Relaxed structures from a DFT study of Au on Al's site at the Sb core of the 90° Shockley partial in AlSb (F-43m)

They can include metastable forms and reference structures, such as a clean host or a free molecule. Learned potentials proposed many of the starting structures, and made any amorphous part.

The host alone in the dipole's cell (288 Al and 288 Sb atoms), relaxed in r2SCAN:
576
Lattice="21.3824 -21.4636 0.0156 23.9224 21.4636 -0.0279 0 0 17.4789" pbc="T T T"
Sb 22.246 -18.338 0.013
Al 24.747 -17.435 0.015
Sb 24.635 -14.757 0.01
Sb 17.071 -14.742 0.012
Al 19.602 -13.848 0.014
Sb 11.959 -11.17 0.023
Sb 19.564 -11.167 0.01
Al 22.092 -10.279 0.008
Sb 22.128 -7.599 0.009
Sb 29.622 -7.618 0.001
Al 32.133 -6.757 0.023
Al 9.372 -6.665 0.019
Al 17.096 -6.689 0.002
Al 24.652 -6.701 0.005
Sb 32.193 -4.079 0.023
Sb 9.277 -3.987 0.02
Sb 24.783 -4.021 0.004
Al 4.174 -3.118 0.014
Al 19.794 -3.125 0.001
Al 27.309 -3.114 -0.004
Sb 20.169 -0.464 -0.002
Al 1.229 0.454 0.025
Sb 23.03 3.126 -0.001
Sb 38.587 3.09 0.014
Sb 15.637 3.261 -0.007
Al 25.566 4.04 -0.001
Al 41.112 4.042 -0.008
Al 18.129 4.08 0.003
Sb 18.204 6.735 0.008
Sb 25.689 6.715 0.002
Sb 33.328 6.655 0.037
Al 20.704 7.615 0.001
Al 28.225 7.603 0.008
Al 35.872 7.584 0.003
Sb 13.214 10.249 -0.013
Sb 20.727 10.282 0.007
Sb 28.266 10.284 0.003
Al 15.718 11.116 0.029
Al 23.23 11.187 -0.003
Al 30.799 11.18 0.016
Sb 23.188 13.863 -0.006
Sb 30.772 13.865 -0.002
Al 18.183 14.67 -0.008
Al 25.699 14.761 -0.009
Sb 25.582 17.437 -0.019
Al 20.545 18.314 -0.018
Sb 3.78 -0.452 0.094
Al 8.661 0.431 0.063
Al 33.304 3.951 0.091
Sb 15.692 13.776 0.075
Al 34.714 -3.281 0.216
Al 15.099 0.673 0.319
Sb 35.246 -0.669 0.736
Al 12.734 0.661 1.402
Sb 37.891 -0.665 1.934
Sb 13.324 -3.889 2.019
Al 13.264 -6.593 2.118
Sb 31.343 -0.501 2.13
Al 26.473 0.467 2.108
Sb 11.942 3.17 2.057
Al 7.068 4.076 2.14
Al 14.386 4.148 2.15
Al 9.476 7.63 2.12
Sb 18.486 -18.32 2.194
Al 21.001 -17.419 2.198
Sb 20.873 -14.746 2.195
Sb 28.366 -14.726 2.17
Al 15.756 -13.884 2.198
Al 23.388 -13.855 2.192
Sb 15.751 -11.181 2.19
Sb 23.345 -11.18 2.189
Sb 30.829 -11.181 2.167
Al 33.348 -10.363 2.183
Al 18.293 -10.277 2.197
Al 25.854 -10.278 2.19
Al 10.696 -10.227 2.212
Sb 33.337 -7.715 2.189
Sb 18.333 -7.588 2.203
Sb 25.882 -7.605 2.188
Sb 10.709 -7.515 2.2
Al 20.878 -6.702 2.195
Al 28.394 -6.724 2.182
Sb 5.493 -3.993 2.207
Sb 21.013 -4.021 2.2
Sb 28.494 -4.046 2.181
Al 38.258 -3.308 2.191
Al 31.004 -3.178 2.203
Al 15.971 -3.066 2.161
Al 23.556 -3.112 2.185
Al 8.02 -3.039 2.244
Sb 23.913 -0.445 2.168
Al 19.046 0.444 2.218
Al 42.792 0.477 2.153
Sb 4.607 3.116 2.182
Sb 19.299 3.118 2.19
Sb 26.838 3.131 2.172
Al 37.183 3.899 2.196
Al 21.807 4.027 2.189
Al 29.416 4.003 2.182
Sb 37.134 6.618 2.18
Sb 21.928 6.702 2.188
Sb 29.506 6.691 2.186
Sb 14.453 6.79 2.185
Al 16.965 7.605 2.194
Al 24.44 7.615 2.187
Al 32.062 7.569 2.231
Sb 16.975 10.261 2.21
Sb 24.483 10.293 2.186
Sb 32.092 10.276 2.201
Al 19.47 11.158 2.191
Al 27.004 11.196 2.186
Sb 19.429 13.826 2.191
Sb 26.979 13.877 2.18
Al 21.92 14.74 2.18
Al 29.505 14.788 2.186
Sb 21.8 17.414 2.168
Al 24.288 18.33 2.164
Sb 23.928 21.001 2.171
Al 35.831 -6.863 2.302
Sb 16.552 -0.447 2.256
Al 5.104 0.46 2.252
Sb 34.536 3.039 2.326
Sb 35.794 -4.21 2.428
Sb 7.705 -0.367 2.413
Al 33.79 0.458 2.66
Sb 12.774 -0.404 3.935
Al 38.903 0.458 4.236
Sb 14.508 -7.516 4.34
Al 12.167 -3 4.264
Sb 27.592 -0.454 4.332
Sb 41.488 -0.461 4.276
Al 30.097 0.463 4.259
Sb 15.555 3.111 4.314
Al 41.107 4.032 4.344
Al 10.739 4.116 4.266
Sb 10.722 6.773 4.293
Al 20.546 18.335 4.346
Sb 22.255 -18.333 4.382
Al 24.757 -17.432 4.384
Sb 17.068 -14.753 4.376
Sb 24.63 -14.762 4.377
Al 19.6 -13.858 4.378
Al 27.13 -13.867 4.371
Sb 11.961 -11.181 4.389
Sb 19.567 -11.178 4.375
Sb 27.077 -11.2 4.371
Al 22.094 -10.287 4.374
Al 29.581 -10.33 4.358
Al 14.489 -10.226 4.365
Sb 29.574 -7.675 4.367
Sb 22.132 -7.609 4.372
Al 32.094 -6.896 4.374
Al 17.073 -6.655 4.385
Al 24.651 -6.704 4.37
Al 9.454 -6.539 4.391
Sb 32.09 -4.26 4.364
Sb 39.483 -4.104 4.405
Sb 17.171 -3.967 4.394
Sb 24.778 -4.028 4.366
Sb 9.483 -3.808 4.394
Al 4.146 -3.131 4.381
Al 19.762 -3.105 4.382
Al 27.299 -3.127 4.362
Sb 3.777 -0.46 4.375
Al 15.274 0.424 4.412
Al 1.252 0.463 4.355
Al 22.712 0.457 4.39
Sb 23.045 3.125 4.369
Sb 30.666 3.096 4.393
Sb 38.562 3.117 4.362
Sb 8.244 3.256 4.357
Al 18.056 4.006 4.366
Al 25.581 4.036 4.36
Sb 33.323 6.643 4.443
Sb 18.17 6.68 4.376
Sb 25.705 6.718 4.365
Al 13.216 7.64 4.366
Al 20.676 7.581 4.37
Al 28.241 7.618 4.366
Al 35.873 7.57 4.374
Sb 13.208 10.288 4.374
Sb 20.712 10.254 4.371
Sb 28.293 10.308 4.366
Al 15.728 11.105 4.403
Al 23.215 11.17 4.37
Al 30.829 11.227 4.376
Sb 15.712 13.754 4.447
Sb 23.177 13.847 4.365
Sb 30.839 13.933 4.364
Al 18.184 14.69 4.386
Al 25.686 14.749 4.361
Sb 25.562 17.423 4.351
Sb 20.156 -0.445 4.454
Al 33.29 3.937 4.511
Al 34.51 -3.306 4.606
Al 8.824 0.666 4.696
Sb 34.008 -0.684 5.143
Al 11.185 0.652 5.781
Sb 31.351 -0.671 6.311
Sb 11.913 3.166 6.434
Sb 30.831 -11.184 6.542
Sb 15.771 -11.149 6.546
Al 13.259 -6.595 6.546
Sb 13.314 -3.887 6.538
Al 30.956 -3.303 6.537
Sb 37.899 -0.511 6.473
Al 26.458 0.483 6.54
Al 42.775 0.462 6.466
Al 14.407 4.035 6.511
Al 21.795 4.013 6.549
Sb 14.437 6.704 6.532
Al 9.483 7.619 6.495
Al 24.438 7.6 6.55
Sb 26.968 13.857 6.544
Al 21.921 14.746 6.547
Al 29.491 14.761 6.543
Sb 21.803 17.425 6.534
Al 24.294 18.339 6.535
Sb 23.953 21.016 6.51
Sb 18.462 -18.332 6.56
Al 20.985 -17.432 6.565
Sb 20.862 -14.756 6.566
Sb 28.364 -14.719 6.572
Al 23.379 -13.867 6.564
Al 15.799 -13.837 6.561
Sb 23.333 -11.191 6.562
Al 18.311 -10.267 6.558
Al 25.843 -10.294 6.553
Al 33.34 -10.334 6.575
Al 10.697 -10.232 6.573
Sb 33.332 -7.682 6.585
Sb 18.35 -7.587 6.553
Sb 25.862 -7.624 6.557
Sb 10.708 -7.521 6.571
Al 35.839 -6.853 6.64
Al 28.375 -6.762 6.555
Al 20.891 -6.703 6.556
Sb 28.443 -4.096 6.555
Sb 5.467 -4.028 6.556
Sb 21.026 -4.027 6.551
Al 38.22 -3.193 6.567
Al 7.981 -3.063 6.559
Al 23.568 -3.118 6.554
Al 15.928 -3.034 6.602
Sb 23.937 -0.454 6.564
Al 4.891 0.45 6.603
Al 18.833 0.451 6.622
Sb 4.602 3.126 6.558
Sb 19.273 3.109 6.555
Sb 26.821 3.145 6.555
Al 29.382 4.035 6.553
Al 37.279 4.021 6.582
Al 7.072 4.084 6.57
Sb 21.921 6.692 6.554
Sb 29.494 6.716 6.56
Sb 37.193 6.706 6.557
Al 16.942 7.575 6.562
Al 32.044 7.6 6.598
Sb 16.966 10.238 6.585
Sb 24.479 10.279 6.552
Sb 32.086 10.297 6.569
Al 19.467 11.133 6.557
Al 27.001 11.178 6.551
Sb 19.44 13.799 6.555
Sb 35.806 -4.2 6.718
Sb 7.378 -0.444 6.654
Sb 34.741 3.089 6.701
Sb 16.222 -0.364 6.771
Al 35.47 0.502 7.023
Sb 11.151 -0.431 8.295
Al 11.796 -3.028 8.625
Al 39.15 0.448 8.605
Al 30.357 0.458 8.614
Al 10.751 4.1 8.631
Sb 24.635 -14.757 8.749
Al 27.124 -13.82 8.743
Sb 19.564 -11.167 8.75
Sb 27.091 -11.156 8.741
Al 14.499 -10.258 8.736
Al 22.092 -10.279 8.747
Al 29.604 -10.287 8.726
Sb 14.541 -7.565 8.708
Sb 22.128 -7.599 8.748
Sb 29.622 -7.618 8.74
Al 17.096 -6.689 8.741
Al 24.652 -6.701 8.745
Sb 39.475 -4.131 8.724
Sb 17.227 -4.013 8.736
Sb 24.782 -4.021 8.744
Al 19.794 -3.125 8.741
Al 27.309 -3.114 8.736
Sb 20.169 -0.465 8.737
Sb 27.765 -0.453 8.662
Sb 41.654 -0.468 8.686
Al 22.694 0.46 8.724
Sb 8.307 3.12 8.723
Sb 23.03 3.126 8.738
Sb 30.698 3.116 8.711
Sb 15.637 3.261 8.732
Al 25.566 4.039 8.738
Al 41.112 4.042 8.731
Al 18.129 4.08 8.743
Sb 18.204 6.735 8.748
Sb 25.689 6.715 8.741
Sb 10.715 6.754 8.677
Al 13.221 7.597 8.716
Al 20.704 7.615 8.741
Al 28.225 7.603 8.747
Al 35.872 7.584 8.743
Sb 13.214 10.249 8.726
Sb 20.727 10.282 8.746
Sb 28.266 10.284 8.742
Al 23.23 11.187 8.737
Sb 23.189 13.863 8.733
Sb 30.772 13.865 8.738
Al 18.183 14.67 8.731
Al 25.699 14.761 8.73
Sb 25.582 17.437 8.72
Al 20.545 18.314 8.722
Sb 22.246 -18.338 8.752
Al 24.747 -17.435 8.754
Sb 17.071 -14.742 8.751
Al 19.602 -13.848 8.753
Sb 11.959 -11.17 8.763
Al 32.133 -6.757 8.762
Al 9.372 -6.665 8.758
Sb 32.193 -4.079 8.762
Sb 9.277 -3.987 8.759
Al 4.174 -3.118 8.754
Sb 3.78 -0.452 8.833
Al 8.661 0.431 8.802
Al 1.229 0.454 8.765
Sb 38.587 3.09 8.753
Al 33.304 3.951 8.83
Sb 33.328 6.655 8.776
Al 15.718 11.116 8.769
Al 30.799 11.18 8.756
Sb 15.692 13.776 8.814
Al 34.714 -3.281 8.955
Al 15.098 0.673 9.058
Sb 35.246 -0.669 9.475
Al 12.734 0.661 10.141
Sb 37.891 -0.665 10.673
Sb 13.325 -3.889 10.759
Al 26.473 0.467 10.848
Sb 11.942 3.17 10.796
Sb 18.486 -18.32 10.934
Al 21.002 -17.419 10.938
Sb 20.873 -14.746 10.934
Sb 28.366 -14.726 10.91
Al 15.756 -13.884 10.937
Al 23.388 -13.855 10.932
Sb 15.751 -11.182 10.929
Sb 23.345 -11.18 10.928
Sb 30.829 -11.181 10.907
Al 33.348 -10.364 10.922
Al 18.293 -10.277 10.937
Al 25.854 -10.278 10.929
Sb 33.337 -7.715 10.928
Sb 18.333 -7.588 10.942
Sb 25.882 -7.605 10.927
Sb 10.709 -7.515 10.94
Al 20.878 -6.702 10.934
Al 28.394 -6.724 10.922
Al 13.264 -6.593 10.857
Sb 5.493 -3.993 10.947
Sb 21.013 -4.021 10.94
Sb 28.494 -4.046 10.92
Al 38.258 -3.308 10.931
Al 31.004 -3.178 10.942
Al 15.971 -3.066 10.9
Al 23.556 -3.112 10.925
Sb 31.343 -0.501 10.87
Sb 23.913 -0.445 10.907
Al 42.792 0.477 10.893
Sb 4.607 3.116 10.921
Sb 19.299 3.118 10.929
Sb 26.838 3.131 10.912
Al 37.183 3.899 10.935
Al 21.807 4.027 10.928
Al 29.416 4.002 10.921
Al 7.068 4.076 10.88
Al 14.386 4.148 10.889
Sb 37.134 6.618 10.92
Sb 21.928 6.702 10.927
Sb 29.506 6.691 10.925
Sb 14.453 6.79 10.925
Al 9.476 7.63 10.86
Al 16.965 7.605 10.933
Al 24.44 7.615 10.927
Sb 16.975 10.261 10.949
Sb 24.483 10.293 10.925
Sb 32.092 10.276 10.94
Al 19.47 11.158 10.931
Al 27.004 11.195 10.925
Sb 19.429 13.826 10.93
Sb 26.979 13.877 10.919
Al 21.92 14.74 10.919
Al 29.505 14.788 10.925
Sb 21.8 17.414 10.907
Al 24.288 18.33 10.904
Sb 23.928 21.001 10.911
Al 10.696 -10.228 10.952
Al 35.831 -6.863 11.041
Al 8.02 -3.039 10.983
Sb 16.552 -0.447 10.995
Al 19.046 0.444 10.958
Al 5.104 0.46 10.992
Al 32.062 7.568 10.97
Sb 34.536 3.039 11.065
Sb 35.794 -4.21 11.167
Sb 7.705 -0.367 11.152
Al 33.79 0.458 11.399
Sb 12.774 -0.404 12.674
Al 12.166 -3 13.004
Sb 41.488 -0.461 13.015
Al 30.097 0.463 12.998
Al 38.903 0.457 12.976
Al 10.74 4.116 13.006
Sb 10.722 6.773 13.033
Sb 22.255 -18.333 13.121
Al 24.757 -17.432 13.123
Sb 17.068 -14.753 13.116
Sb 24.63 -14.762 13.117
Al 19.6 -13.858 13.117
Al 27.13 -13.867 13.11
Sb 11.961 -11.181 13.128
Sb 19.567 -11.178 13.115
Sb 27.077 -11.2 13.11
Al 22.094 -10.287 13.113
Al 29.581 -10.33 13.097
Al 14.489 -10.226 13.105
Sb 29.574 -7.675 13.107
Sb 22.132 -7.609 13.112
Sb 14.508 -7.516 13.079
Al 32.094 -6.896 13.113
Al 17.073 -6.655 13.124
Al 24.651 -6.704 13.11
Al 9.454 -6.539 13.13
Sb 32.09 -4.26 13.103
Sb 39.483 -4.104 13.144
Sb 17.171 -3.967 13.134
Sb 24.778 -4.028 13.105
Sb 9.483 -3.808 13.133
Al 4.146 -3.131 13.12
Al 19.762 -3.105 13.121
Al 27.299 -3.127 13.101
Sb 3.777 -0.46 13.114
Sb 27.592 -0.454 13.071
Al 1.252 0.463 13.094
Al 22.712 0.457 13.129
Sb 15.555 3.111 13.053
Sb 23.045 3.125 13.109
Sb 30.666 3.096 13.133
Sb 38.562 3.117 13.101
Sb 8.244 3.256 13.097
Al 18.056 4.006 13.105
Al 25.581 4.036 13.099
Al 41.107 4.032 13.083
Sb 18.17 6.68 13.116
Sb 25.705 6.717 13.105
Al 13.216 7.639 13.106
Al 20.676 7.581 13.11
Al 28.241 7.618 13.106
Al 35.873 7.57 13.114
Sb 13.208 10.288 13.113
Sb 20.712 10.254 13.11
Sb 28.293 10.308 13.105
Al 15.728 11.105 13.142
Al 23.215 11.17 13.11
Al 30.829 11.227 13.116
Sb 23.177 13.847 13.104
Sb 30.839 13.933 13.103
Al 18.184 14.689 13.125
Al 25.686 14.748 13.101
Sb 25.562 17.423 13.09
Al 20.546 18.334 13.085
Sb 20.156 -0.445 13.193
Al 15.275 0.425 13.152
Sb 33.323 6.643 13.182
Sb 15.712 13.754 13.186
Al 34.51 -3.307 13.345
Al 33.29 3.937 13.25
Al 8.824 0.666 13.436
Sb 34.008 -0.684 13.883
Al 11.185 0.652 14.52
Sb 31.351 -0.671 15.051
Sb 37.899 -0.511 15.212
Al 42.775 0.462 15.205
Sb 11.913 3.166 15.173
Al 9.483 7.619 15.234
Sb 23.953 21.016 15.249
Sb 18.462 -18.332 15.299
Al 20.985 -17.432 15.305
Sb 20.862 -14.756 15.306
Sb 28.364 -14.719 15.311
Al 23.379 -13.867 15.304
Al 15.799 -13.837 15.301
Sb 23.334 -11.191 15.302
Sb 30.831 -11.184 15.281
Sb 15.771 -11.149 15.285
Al 18.311 -10.267 15.298
Al 25.843 -10.294 15.293
Al 33.34 -10.334 15.314
Al 10.697 -10.233 15.313
Sb 33.332 -7.682 15.324
Sb 18.35 -7.587 15.292
Sb 25.862 -7.624 15.297
Sb 10.708 -7.521 15.31
Al 28.375 -6.762 15.294
Al 20.891 -6.703 15.296
Al 13.259 -6.595 15.285
Sb 28.443 -4.096 15.295
Sb 5.467 -4.028 15.295
Sb 21.026 -4.027 15.291
Sb 13.314 -3.887 15.278
Al 30.956 -3.303 15.277
Al 38.22 -3.193 15.306
Al 7.981 -3.063 15.298
Al 23.568 -3.118 15.293
Al 15.928 -3.034 15.341
Sb 23.937 -0.454 15.304
Al 4.891 0.45 15.342
Al 26.458 0.483 15.28
Sb 4.602 3.126 15.298
Sb 19.273 3.109 15.295
Sb 26.821 3.145 15.294
Al 14.407 4.035 15.25
Al 21.795 4.013 15.289
Al 29.382 4.035 15.292
Al 37.279 4.021 15.321
Al 7.072 4.084 15.309
Sb 14.437 6.704 15.272
Sb 21.921 6.692 15.293
Sb 29.494 6.716 15.299
Sb 37.193 6.706 15.297
Al 16.942 7.575 15.301
Al 24.438 7.6 15.289
Al 32.044 7.6 15.338
Sb 16.966 10.238 15.324
Sb 24.479 10.279 15.291
Sb 32.086 10.297 15.308
Al 19.467 11.133 15.296
Al 27.001 11.178 15.29
Sb 19.44 13.798 15.295
Sb 26.968 13.857 15.284
Al 21.921 14.746 15.287
Al 29.491 14.761 15.282
Sb 21.803 17.425 15.273
Al 24.294 18.339 15.274
Al 35.839 -6.853 15.38
Sb 7.378 -0.444 15.394
Al 18.833 0.451 15.362
Sb 34.741 3.089 15.44
Sb 35.806 -4.2 15.458
Sb 16.222 -0.364 15.51
Al 35.47 0.502 15.763
Sb 11.151 -0.431 17.034
Al 39.15 0.448 17.344
Sb 14.541 -7.565 17.448
Al 11.796 -3.028 17.365
Sb 27.765 -0.453 17.401
Sb 41.654 -0.468 17.425
Al 30.357 0.458 17.354
Al 10.751 4.1 17.371
Sb 10.715 6.754 17.417
Al 27.124 -13.82 17.482
Sb 27.091 -11.156 17.481
Al 14.499 -10.258 17.476
Al 29.604 -10.287 17.466
Sb 39.475 -4.131 17.463
Sb 17.227 -4.013 17.475
Al 22.694 0.46 17.463
Sb 8.307 3.12 17.462
Sb 30.698 3.116 17.451
Al 13.221 7.597 17.455
